{"formula": "bare Rh(111)", "case": "N atom (bonded to 3 Rh of the surface) of adsorbed atomic N, coverage 1.01 per nm²", "xc": "r2SCAN+rVV10", "bond length N-Rh (to the surface) [Å]": 1.88, "height above the adsorbate-free surface's top heavy atom [Å]": 1.0}